{"compound": "Fe4Ni2GeSi", "space_group": "#115", "method": "r2SCAN", "states at the Fermi level [per eV per atom]": 0.43}
{"compound": "MnN2F4", "space_group": "C2/m", "method": "r2SCAN+U+rVV10", "bulk modulus [GPa]": 18}